Simulation summary

Within a collision-limit estimate on r2SCAN-D4//PBE0-D3(BJ), the gas-phase reaction Sn(NMe2)3(OiPr) → Sn(NMe2)2(OiPr) + NMe2 (remark: not checked against measurements) is found to have a maximum possible log10 k∞ at 200 °C, k∞ in s⁻¹ of -0.2, a maximum possible log10 k∞ at 300 °C, k∞ in s⁻¹ of 3.4 and a maximum possible log10 k∞ at 400 °C, k∞ in s⁻¹ of 5.9.